Computed values

We ran r2SCAN+rVV10 on the reaction B-O + HCl → B-Cl + H-O of one molecule with one B-O bond in borophosphosilicate glass with three B and two P to 14 Si (modelled as Si28B6P4O75) (at one 1.37 Å bond picked for a low transition state, with the attacked B bonded to 3 O, and the leaving O to 1 B and 1 Si at an angle of 127° to the bond, at the transition state) (remark: the glass is a bond-switching model; the attacked bond doesn't fully break) and found that its q_Bader(attacked B) is 2.38 e, its AIM charge on the departing oxygen atom is -1.54 e, its net Bader charge on the reacting molecule's Cl is -0.62 e and its AIM charge on the hydrogen atom being transferred is 0.58 e.
We ran r2SCAN+rVV10 on the reaction B-N + H2 → B-H + H-N of one molecule with one B-N bond in amorphous SiBCN containing 8 atomic percent hydrogen (modeled as Si28B24N54C8H10) (at one 1.46 Å bond picked for a low transition state, with the attacked B bonded to 1 N and 2 C, and the leaving N to 1 B and 2 Si at angles of 98° and 130° to the bond, at the transition state) (remark: the glass is a bond-switching model; the attacked bond doesn't fully break) and found that its q_Bader(attacked B) is 1.85 e, its AIM charge on the departing nitrogen atom is -2.15 e, its Bader effective charge of the attacking H atom from the molecule is -0.46 e and its AIM charge on the hydrogen atom being transferred is 0.34 e.
We ran r2SCAN+rVV10 on the reaction B-O + NH3 → B-NH2 + H-O of one molecule with one B-O bond in BSG (Si30B8O72, B:Si = 4:15) (at one 1.37 Å bond picked for a low product, with the attacked B bonded to 3 O, and the leaving O to 2 B at an angle of 130° to the bond, at the transition state) (remark: the glass is a bond-switching model) and found that its q_Bader(attacked B) is 2.39 e, its AIM charge on the departing oxygen atom is -1.53 e, its net Bader charge on the reacting molecule's N is -1.50 e and its AIM charge on the hydrogen atom being transferred is 0.59 e.